With HSE06-D3(BJ)//r2SCAN+rVV10, we obtain for the etch step (*O)3Si(OCH3) + HF(g) → (*O)3SiF + CH3OH(g) (HF replacing OCH3) on α-cristobalite SiO2(101) with 4.9 single silanols per nm² (1.63 nm² cell) (remark: not checked against measurements) a reactant adsorption energy (negative if bound) of -0.71 eV, an energy of the separated products relative to the separated reactants of -0.25 eV, an E(adsorbed products) − E(separated reactants) of -0.86 eV and a desorption energy of the gas-phase product of 0.61 eV.
With DD-r2SCAN, we obtain for the V_Al–N_O complex in corundum (Al2O3) (minimum-energy configuration at every charge state) (remark: not checked against measurements) a V_rel (q = -3, E_F = VBM) of 8.7 Å^3 and a relaxation volume in charge state -3 with the Fermi level at the conduction band minimum of -15.5 Å^3.
With LAK on r2SCAN geometries, we obtain for an O atom (bonded to 2 In and 2 Zn; 3.92 Å from the defect) at interstitial H (charge -1; as a hydroxyl; nearest metals Zn at 2.3 Å, Zn at 2.4 Å, Zn at 2.5 Å, In at 2.8 Å and Zn at 3.0 Å) in a-In-Zn-O (cation ratio In:Zn = 1:2) (remark: such values missed their lab check; a learned potential made the glass; metals trap two of the electrons, and in HSE06 such forms are almost never as stable as charge +1) a ¹⁷O quadrupolar coupling constant C_Q of 1.73 MHz.
Calculations on the gas-phase dissociative electron attachment e⁻ + FSO3H → HOSFO⁻ (as loosely held pieces) + O (parent molecule: fluorosulfonic acid) with PBE0-D3(BJ)//ωB97X-D3(BJ) (remark: not checked against measurements) yield a thermochemical onset at 0 K of 2.15 eV.
Calculations on the splitting of adsorbed O2 into 2 adsorbed oxygen atoms on the ruthenium (0001) surface bearing 2.5 acetylacetonate groups per square nanometer (1.59 nm² cell, acac: acetylacetonate) with harmonic transition-state theory on optB88-vdW//rev-vdW-DF2 (remark: the same calculation in rev-vdW-DF2 missed its lab check on clean surfaces' barriers; the barrier may be far too high, as the top wasn't joined to the reactant; no saddle, as the path falls straight to the products) yield a common logarithm of the rate constant of the back reaction in s⁻¹ per site, at 300 °C and unit coverages of -19.7.
Calculations on the Sc_Zr defect in monoclinic ZrO2 (in the q = -1 charge state) with r2SCAN meta-GGA (remark: such values missed their lab check, which had only other elements) yield a Zr 3d initial-state CLS (binding-energy scale, perfect-crystal reference) of one atom at a distance of 3.3 Å from the defect centre of -0.24 eV, a Zr 3d ΔBE (initial state, defective minus perfect crystal, 4-atom average at 3.4 Å from the defect center) of -0.22 eV, a Zr 3d initial-state CLS (binding-energy scale, perfect-crystal reference) of one atom at a distance of 3.5 Å from the defect centre of -0.18 eV, a Zr 3d initial-state CLS (binding-energy scale, perfect-crystal reference) of one atom at a distance of 3.6 Å from the defect centre of -0.22 eV and a Zr 3d initial-state CLS (binding-energy scale, perfect-crystal reference) of one atom at a distance of 3.9 Å from the defect centre of -0.25 eV.
Calculations on an In atom (neighbours O at 2.13, 2.13, 2.16 and 2.20 Å; nearest metal Zn at 2.82 Å; 3.67 Å from the defect) with the most spin in its sphere at an O vacancy holding one H (charge 0; as H on metal; the missing O was bonded to 1 In, 2 Ga and 1 Zn; nearest metals Ga at 1.8 Å, In at 2.5 Å, Ga at 2.6 Å, Zn at 2.6 Å and Zn at 3.3 Å) in low-density a-InGaZnO4 model with ρ = 5.53 g·cm⁻³ with HSE06 on r2SCAN geometries (remark: a learned potential made the glass; it may ionize in a larger cell; this form is never the stable one in HSE06) yield a s-channel spin population in the atom's projector augmented-wave sphere of 0.173 electrons, a p-orbital spin population in the atom's PAW sphere of 0.099 electrons and a local d spin magnetization in the PAW sphere of 0.005 electrons.
With ωB97X-D3(BJ), we obtain for gaseous SiF2(SMe) (name: difluoro(methanethiolato)silicon) a Si–F distance (center to ligand) of 1.603 Å, a distance between the silicon and sulfur atoms of 2.113 Å, a ∠F–Si–F of 107 °, a smallest ∠(F–Si–S) of 107 ° and a widest F–Si–S angle of 111 °.